Simulation summary

Task: estimate the DFT-r2SCAN result for Y2Ag2Te3S [Cm].
Answer: powder d_eff 50.8 pm/V, max. d_SHG (all polarizations parallel) 75.2 pm/V and Miller's rule coefficient Δ 0.085 pm/V

Q: What does r2SCAN+rVV10 give for formicaite (C2H2CaO4)?
A: The powder d_eff is 0.00 pm/V and the max. d_SHG (all polarizations parallel) is 0.00 pm/V.

Task: estimate the DFT-r2SCAN result for TiGeO4 [I-4m2].
Answer: powder d_eff 7.88 pm/V, max. d_SHG (all polarizations parallel) 10.8 pm/V and Miller's rule coefficient Δ 0.137 pm/V

Q: What does DFT-r2SCAN give for CaMgSnF6 [P312]?
A: The powder d_eff is 0.39 pm/V, the max. d_SHG (all polarizations parallel) is 0.56 pm/V and the Miller's rule coefficient Δ is 0.116 pm/V.

Task: estimate the DFT-r2SCAN result for Mg3CdO4 [Pmn21].
Answer: powder d_eff 1.84 pm/V, max. d_SHG (all polarizations parallel) 4.20 pm/V and Miller's rule coefficient Δ 0.156 pm/V

Q: What does DFT-r2SCAN give for GeB4O7 [Pmn21]?
A: The powder d_eff is 1.38 pm/V, the max. d_SHG (all polarizations parallel) is 1.73 pm/V and the Miller's rule coefficient Δ is 0.086 pm/V.

Q: What does DFT-r2SCAN give for BaNd2PtO5 [P4/mbm]?
A: The powder d_eff is 0.00 pm/V and the max. d_SHG (all polarizations parallel) is 0.00 pm/V.

Q: What does DFT-r2SCAN give for Ag2CdI4 [I-42m]?
A: The powder d_eff is 8.21 pm/V, the max. d_SHG (all polarizations parallel) is 11.2 pm/V and the Miller's rule coefficient Δ is 0.191 pm/V.

Q: What does DFT-r2SCAN give for Zn3Ga2Se6 [R3]?
A: The powder d_eff is 17.4 pm/V, the max. d_SHG (all polarizations parallel) is 39.2 pm/V and the Miller's rule coefficient Δ is 0.106 pm/V.

Task: estimate the DFT-r2SCAN result for Ta9O21(PO4) [I-4].
Answer: powder d_eff 0.45 pm/V, max. d_SHG (all polarizations parallel) 0.62 pm/V and Miller's rule coefficient Δ 0.011 pm/V

Task: estimate the DFT-r2SCAN result for Ca2CdAs2 [Cmc21].
Answer: powder d_eff 13.7 pm/V, max. d_SHG (all polarizations parallel) 23.8 pm/V and Miller's rule coefficient Δ 0.025 pm/V

Q: What does DFT-r2SCAN give for Ge3(PO4)F3 [P1]?
A: The powder d_eff is 0.75 pm/V, the max. d_SHG (all polarizations parallel) is 1.41 pm/V and the Miller's rule coefficient Δ is 0.107 pm/V.

Q: What does DFT-r2SCAN give for MgTi2O5 [Cmc21]?
A: The powder d_eff is 2.01 pm/V, the max. d_SHG (all polarizations parallel) is 4.73 pm/V and the Miller's rule coefficient Δ is 0.034 pm/V.

Q: What does DFT-r2SCAN give for Y6ZnGe2S14 [P3]?
A: The powder d_eff is 1.42 pm/V, the max. d_SHG (all polarizations parallel) is 2.02 pm/V and the Miller's rule coefficient Δ is 0.007 pm/V.

Q: What does DFT-r2SCAN give for C4H5LiO6 [P21]?
A: The powder d_eff is 0.32 pm/V, the max. d_SHG (all polarizations parallel) is 0.57 pm/V and the Miller's rule coefficient Δ is 0.130 pm/V.

Q: What does DFT-r2SCAN give for Mg2SiO4 [Cmc21]?
A: The powder d_eff is 0.17 pm/V, the max. d_SHG (all polarizations parallel) is 0.27 pm/V and the Miller's rule coefficient Δ is 0.019 pm/V.

Task: estimate the DFT-r2SCAN result for β-LiAsSe2.
Answer: powder d_eff 166 pm/V, max. d_SHG (all polarizations parallel) 393 pm/V and Miller's rule coefficient Δ 0.280 pm/V

Q: What does DFT-r2SCAN give for Ca8N4S [F-43m]?
A: The powder d_eff is 20.2 pm/V, the max. d_SHG (all polarizations parallel) is 27.6 pm/V, the refractive index (RI) is 2.755 and the Miller's rule coefficient Δ is 0.071 pm/V.

Task: estimate the DFT-r2SCAN result for Ba2LaAlS5 [Cmc21].
Answer: powder d_eff 3.15 pm/V, max. d_SHG (all polarizations parallel) 5.30 pm/V and Miller's rule coefficient Δ 0.054 pm/V

Q: What does DFT-r2SCAN give for Cu6TaVS8 [P-4m2]?
A: The powder d_eff is 4.30 pm/V, the max. d_SHG (all polarizations parallel) is 5.88 pm/V and the Miller's rule coefficient Δ is 0.029 pm/V.

Q: What does DFT-r2SCAN give for Sr2MgBiSb [Cmc21]?
A: The powder d_eff is 19.5 pm/V, the max. d_SHG (all polarizations parallel) is 33.0 pm/V and the Miller's rule coefficient Δ is 0.036 pm/V.

Q: What does DFT-r2SCAN give for CuAu-ordered CuAlS2?
A: The powder d_eff is 6.39 pm/V, the max. d_SHG (all polarizations parallel) is 8.72 pm/V and the Miller's rule coefficient Δ is 0.053 pm/V.

Task: estimate the DFT-r2SCAN result for BaGeTeO6 [P-6c2].
Answer: powder d_eff 0.89 pm/V, max. d_SHG (all polarizations parallel) 1.30 pm/V and Miller's rule coefficient Δ 0.078 pm/V

Task: estimate the DFT-r2SCAN result for 4H-PbI2.
Answer: powder d_eff 1.81 pm/V, max. d_SHG (all polarizations parallel) 2.35 pm/V and Miller's rule coefficient Δ 0.019 pm/V

Task: estimate the DFT-r2SCAN result for Sr2ZnSbP [Cmc21].
Answer: powder d_eff 12.8 pm/V, max. d_SHG (all polarizations parallel) 19.6 pm/V and Miller's rule coefficient Δ 0.028 pm/V

Q: What does DFT-r2SCAN give for HoHO [F-43m]?
A: The powder d_eff is 3.65 pm/V, the max. d_SHG (all polarizations parallel) is 4.98 pm/V, the refractive index (RI) is 2.104 and the Miller's rule coefficient Δ is 0.091 pm/V.

Task: estimate the DFT-r2SCAN result for Ba2TiSi2O8 [P4bm].
Answer: powder d_eff 2.98 pm/V, max. d_SHG (all polarizations parallel) 3.43 pm/V and Miller's rule coefficient Δ 0.295 pm/V

Task: estimate the DFT-r2SCAN result for BiIrS [P213].
Answer: powder d_eff 83.7 pm/V, max. d_SHG (all polarizations parallel) 114 pm/V, refractive index (RI) 4.404 and Miller's rule coefficient Δ 0.013 pm/V

Q: What does DFT-r2SCAN give for ZnGaON [Pca21]?
A: The powder d_eff is 1.57 pm/V, the max. d_SHG (all polarizations parallel) is 3.73 pm/V and the Miller's rule coefficient Δ is 0.028 pm/V.

Task: estimate the DFT-r2SCAN result for Bi7Ta3O18 [P1].
Answer: powder d_eff 1.48 pm/V, max. d_SHG (all polarizations parallel) 2.51 pm/V and Miller's rule coefficient Δ 0.015 pm/V

Task: estimate the DFT-r2SCAN result for SrBi2Ta2O9 [Cmc21].
Answer: powder d_eff 1.79 pm/V, max. d_SHG (all polarizations parallel) 3.45 pm/V and Miller's rule coefficient Δ 0.041 pm/V

Q: What does DFT-r2SCAN give for Ba3SrY2Sb2O12 [R3]?
A: The powder d_eff is 0.12 pm/V, the max. d_SHG (all polarizations parallel) is 0.17 pm/V and the Miller's rule coefficient Δ is 0.005 pm/V.